According to DFT (r2SCAN), Ca2Co2RuGe5 [No. 72] has a formation energy from the elements of -0.41 eV atom⁻¹.
At the r2SCAN+U level, WMo2O6 [No. 102] shows a formation energy from the elements of -2.08 eV atom⁻¹.